Simulation summary

V2Sn2SSe7 in Cm / r2SCAN+D3(BJ) / near-Fermi-level density of states (DOS, window half-width ≈ 0.4 eV) 0.465 states/eV per atom / spin polarisation near the Fermi level 56.65 % / largest on-site spin moment 1.418 μB
TiMo2Mn in F-43m, Ni substituting for Mn, 1 in 8 / HSE06 / near-Fermi-level density of states (DOS, window half-width ≈ 0.4 eV) 0.590 states/eV per atom